cubic Cs<sub>2</sub>I<sub>6</sub>Ti / r²SCAN+rVV10 / total magnetic moment per atom: 0.0 μ_B/atom
rhombohedral Ac<sub>2</sub>I<sub>2</sub>Tl (space group R-3m) / vdW-DF3-opt2 / total magnetic moment per atom: 0.0 μ_B/atom
trigonal BC<sub>3</sub>PSi<sub>3</sub> (space group P3m1) / DFT (r2SCAN) / total magnetic moment per atom: 0.0 μ_B/atom
NaBiF6 (space group R-3) / r²SCAN+rVV10 / total magnetic moment per atom: 0.0 μ_B/atom
monoclinic Cu<sub>7</sub>Lu<sub>2</sub> (space group C2/m) / DFT (r2SCAN) / total magnetic moment per atom: 0.0 μ_B/atom
orthorhombic EuGe<sub>2</sub>Ni (space group Cmcm) / DFT (r2SCAN) / total magnetic moment per atom: 0.0 μ_B/atom
monoclinic H<sub>3</sub>KN<sub>4</sub>Si<sub>2</sub> (space group P2<sub>1</sub>) / r²SCAN+rVV10 / total magnetic moment per atom: 0.0 μ_B/atom
orthorhombic Cl<sub>4</sub>Li<sub>2</sub>Mg (space group Imma) / DFT (r2SCAN) / total magnetic moment per atom: 0.0 μ_B/atom
tetragonal Al<sub>2</sub>BaGe<sub>2</sub> (space group I4/mmm) / DFT-PBE / total magnetic moment per atom: 0.0 μ_B/atom
tetragonal CsHf<sub>2</sub>NdO<sub>6</sub> (space group P4/mmm) / DFT (r2SCAN) (remark: 4f moments left out) / total magnetic moment per atom: 0.0 μ_B/atom
orthorhombic InLu<sub>2</sub>Ni<sub>2</sub> (space group Cmmm) / DFT (r2SCAN) / total magnetic moment per atom: 0.0 μ_B/atom
ScIn(AsO4)2 (space group P21/c) / DFT (r2SCAN) / total magnetic moment per atom: 0.0 μ_B/atom
LaAuC (space group C2/m) / r²SCAN+rVV10 / total magnetic moment per atom: 0.0 μ_B/atom
trigonal GeSe (space group P-3m1) / r²SCAN+D4 / total magnetic moment per atom: 0.0 μ_B/atom
cubic In<sub>8</sub>Pt<sub>3</sub> (space group Pm-3m) / r²SCAN+rVV10 / total magnetic moment per atom: 0.0 μ_B/atom
cubic InLaPt<sub>4</sub> (space group F-43m) / DFT-PBE / total magnetic moment per atom: 0.0 μ_B/atom
rhombohedral InN<sub>2</sub>Ta (space group R-3m) / DFT (r2SCAN) / total magnetic moment per atom: 0.0 μ_B/atom
trigonal AlCuP<sub>2</sub>S<sub>6</sub> (space group P-3) / HSE06+D3 / total magnetic moment per atom: 0.0 μ_B/atom
orthorhombic Be<sub>4</sub>GaSbTe<sub>4</sub> (space group Imm2) / r²SCAN+rVV10 / total magnetic moment per atom: 0.0 μ_B/atom
rhombohedral Cl<sub>6</sub>CuRhTl<sub>2</sub> (space group R3) / r²SCAN+rVV10 / total magnetic moment per atom: 0.0 μ_B/atom
orthorhombic GaPt<sub>2</sub>SbZr<sub>2</sub> (space group Pmc2<sub>1</sub>) / DFT (r2SCAN) (remark: the magnetic order is undecided) / total magnetic moment per atom: 0.1 μ_B/atom
monoclinic CuIn (space group C2/m) / DFT (r2SCAN) / total magnetic moment per atom: 0.0 μ_B/atom
orthorhombic GeRhTh (space group Pnma) / DFT (r2SCAN) / total magnetic moment per atom: 0.0 μ_B/atom
monoclinic C<sub>2</sub>Te<sub>2</sub>Th<sub>2</sub>Tl (space group C2/m) / DFT (r2SCAN) / total magnetic moment per atom: 0.0 μ_B/atom